## hydroxylated monoclinic HfO2(001), with 7.6 bridging OH per nm², N atom (in C11H24HfN3; bonded to H, 2 C and Hf; donating an H bond to O) of reacted HfCp(NMe2)3 (turned into C11H24HfN3 (with H from the slab, on Hf and O)), coverage 0.95 per nm²
PBEsol ΔSCF on r²SCAN+rVV10 geometries results
remark: its lab check passed, but had no case like this; other products may be lower
core-level N 1s binding energy (from the vacuum level of the adsorbate-free surface, calibrated to one measured line): 404.96 eV